Calculated properties

Within r2SCAN meta-GGA, CuHf3 (space group P4/mmm) is found to have a DOS at E_F with SOC of 0.68 per eV per atom and an E_coh with spin-orbit coupling of 5.57 eV/atom.
Within r2SCAN meta-GGA, Ga2Ni2Y3 (space group Pbcm) is found to have a 4d orbital population per Y atom (occupied states) of 2.0, a DOS-weighted average of E − E_F over occupied Y 4d states of -2.05 eV, a 3d orbital population per Ni atom (occupied states) of 8.9, a DOS-weighted average of E − E_F over occupied Ni 3d states of -1.98 eV, a 4s orbital population per Ga atom (occupied states) of 1.2 and a DOS-weighted average of E − E_F over occupied Ga 4s states of -6.72 eV.
Ir2Fe (space group C2/m) was studied in r2SCAN meta-GGA, where its C11 equals 489 GPa, its C12 equals 206 GPa, its C13 equals 149 GPa, its C22 equals 421 GPa, its C23 equals 219 GPa and its C33 equals 469 GPa.
CoBa2B6O12 (space group R-3) was studied in r²SCAN+U, where its average net Bader charge per Ba atom equals 1.68 e, its average net Bader charge per Co atom equals 1.48 e, its average net Bader charge per B atom equals 2.41 e and its average net Bader charge per O atom equals -1.61 e.
Au9Mg3Ca2 (space group C222) was studied in r2SCAN meta-GGA, where its V_zz at the Ca nucleus equals 1.12 ×10²¹ V/m², its EFG asymmetry (Ca) equals 0.03, its magnitude of the Ca quadrupole coupling constant equals 1.10 MHz and its highest zero-field quadrupole resonance frequency of the Ca nuclei equals 0.236 MHz.
WFeO4Cl (space group P4/nmm) was studied in r²SCAN+U+rVV10, where its net magnetic moment μ equals 0.00 μ_B/atom.
Within r2SCAN meta-GGA, In8Ag4La (space group I4/mmm) is found to have a mean La Bader volume of 25.6 Å3, a mean Ag Bader volume of 20.6 Å3 and a mean In Bader volume of 23.5 Å3.
H3SI (space group R3m) was studied in r²SCAN+rVV10, where its electron DOS effective mass equals 2.2 m_e, its N_C (300 K) equals 8e+19 per cm³, its energy distance from the lowest conduction band to the next equals 0.08 eV, its hole effective mass equals 1.3 m_e, its hole DOS effective mass equals 2.6 m_e and its effective density of states at the valence band edge at 300 K equals 1.1e+20 per cm³.